Calculated properties

| crystal | case | theory | thermodynamic threshold (T = 0 K) [eV] |
|---|---|---|---|
| the gas-phase dissociative ionization e⁻ + HN3 → NNN + H⁺ + 2 e⁻ | parent molecule: hydrazoic acid | CCSD(T)//ωB97X-D3(BJ) | 17.40 |